Calculated properties

Task: estimate the r2SCAN meta-GGA result for non-crystalline silicon strontium scandium oxynitride (Sr/(Si+Sr+Sc) = 0.19, Sc/(Si+Sr+Sc) = 0.12, N/(N+O) = 0.18) (remark: a learned potential made the glass).
Answer: E_form -2.709 eV atom⁻¹

Task: estimate the r2SCAN+D3 result for non-crystalline Ga₀.₁₅Ge₀.₀₈S₀.₇₇ (remark: a learned potential made the glass).
Answer: E_form -0.251 eV atom⁻¹

Task: estimate the r2SCAN+D3 result for amorphous Ge34Si19Se37.6Te9.4 (remark: a learned potential made the glass).
Answer: E_form -0.108 eV atom⁻¹

Q: What does r2SCAN meta-GGA give for non-crystalline silicon yttrium oxynitride (Y/(Si+Y) = 0.44, N/(N+O) = 0.16) (remark: a learned potential made the glass)?
A: The E_form is -2.995 eV atom⁻¹.